Computed values

InNiO3 [Pnma] | r²SCAN | net magnetic moment 0.20 μB per atom
Cs2CuRbS4TeW [P21/m] | GGA-PBEsol | net magnetic moment 0.00 μB per atom
NiAs2O4 [P42/mbc] | r²SCAN+U+rVV10 | net magnetic moment 0.00 μB per atom
Ti47BeGe48 [Pm] | r²SCAN | net magnetic moment 0.00 μB per atom
Ta2WB2 [Pmmn] | r²SCAN | net magnetic moment 0.00 μB per atom
Ni3Pt11 [P2/m] | r²SCAN (remark: the magnetic order is undecided) | net magnetic moment 0.00 μB per atom
Ga11Ge2In12P23 [P3m1] | r²SCANh | net magnetic moment 0.00 μB per atom
MgN4Sc4 [I4/m] | r²SCAN | net magnetic moment 0.00 μB per atom
CdMg2S2Se [Cmc21] | HSEsol | net magnetic moment 0.00 μB per atom
thorium diphosphate (ThP2O7) [P21] | r²SCAN | net magnetic moment 0.00 μB per atom
Zr14N19 [Cmcm] | r²SCAN | net magnetic moment 0.00 μB per atom
AgAsOTh [P4/nmm] | r²SCANh | net magnetic moment 0.00 μB per atom